Simulation summary

copper(II) sulfate (CuSO4) (Cmcm, no. 63) by PBE (remark: doubtful: it includes the strain energy of another functional's geometry) → heat of formation -0.98 eV/atom; vs expt.: CuSO4 (orthorhombic, Pnma): formation enthalpy -771.4 kJ/mol
SnSi2O6 (C2), Sb substituting for Sn, 1 in 4 by PBEsol → net μ_spin per cell 1 Bohr magnetons, maximum atom-resolved spin moment 0.220 Bohr magnetons
HfZrSi2O8 (I-4m2, no. 119), neutral V_Si defect (site 2 of 2), simulation box of 36 atoms by PBE → mean outward displacement of first-shell atoms from the defect site 0.076 Å, maximum host-atom displacement 0.102 Å
ordered ZnS0.5Te0.5 (P3m1, no. 156), (11-20) facet, film thickness 4.0 Å by PET-OMAD-S (machine-learned potential) → γ_surf 0.22 J/m2
GeSb2Se2Te2 (R3m, no. 160), atomically thin sheet, number of layers: 1 by HSEsol → calculated E_gap 0.78 eV
MgZn3Sn2Ge2N8 (P1, no. 1) by PBE → electron effective mass m* 0.12 m_e
GST (Ge2Sb2Te5) (Cm, no. 8), (010) facet, film thickness 12.0 Å by PET-OMat-S (machine-learned potential) → γ_surf 0.07 J/m2
SrRu2As2 (I4/mmm, no. 139), (100) facet, film thickness 8.3 Å by PBEsol → electron work function 4.06 eV